Simulation summary

crystal; space group; system; functional; remark; result
MoNb3S8; Pmm2, #25; under uniaxial strain of -1% in the [001] direction; vdW-DF-C09; -; atomic volume 18 Å3/atom
NbTaLiNaO6; R3, #146; uniaxial ε_[1-100] = +1%, ε⊥ = 0; RPBE; doubtful; hole conductivity effective mass (directional harmonic mean) 3.170 m_e
Ca3SbVO7; I4mm, #107; -; PET-OMat-S (machine-learned potential); -; lowest q = 0 optical phonon frequency ν_opt (minus sign if imaginary) -63.43 cm^-1
ZrTiSr2S6; P4/mmm, #123; -; DFT (LDA); -; D(E) averaged from about 0.2 eV below to about 0.2 eV above EF 0.176 states/eV per atom
Cu2CdMgO4; Pm, #6; -; PET-OMat-S (machine-learned potential); -; atomic volume 13 Å3/atom
Ag2GaAlS4; I-4; +2.4% biaxial strain in the (001) plane, other dimensions held; PET-OMAD-S (machine-learned potential); -; "E(ε) − E(0) 10.79 meV/atom; average in-plane stress (tensile positive) 3.232 GPa"
Zn2HgSeTe2; P3m1, #156; -; PBEsol+D3(BJ); -; lowest q = 0 optical phonon frequency ν_opt (minus sign if imaginary) 24.50 cm^-1
ZnCdEuP2; P3m1, #156; -; PW91; -; net spin moment 1.4 Bohr magnetons per atom
WS2; -; atomically thin sheet, under an in-plane biaxial strain of -0.75%; DFT-PBE; -; electron affinity (EA) 3.8 eV
Zr2HfN3; P2/m, #10; biaxially strained by -1.5% in the (001) plane; DFT-r2SCAN; -; atomic volume 12 Å3/atom
MoSi2; P6_222, #180; at the lattice parameters of CrSi2; DFT-PBEsol; -; "avg. NN distance rNN 2.453 Å; avg. NN distance at the Mo site (10 neighbors) 2.501 Å"
GeSiO4; Cc, #9; biaxially strained by -0.8% in the (001) plane; DFT-PBE; -; "E(ε) − E(0) 0.588 meV/atom; average in-plane stress (tensile positive) -0.568 GPa"